Calculated properties

crystal & symmetry & theory & largest long-lived d-shell local moment in the paramagnetic state [Bohr magnetons] & largest instantaneous d-electron local moment [Bohr magnetons] & m*/m$_{band}$ \\
\hline
ScPtNiCu & Pmmm & PBEsol+DMFT & 0.027 & 0.983 & 1.099 \\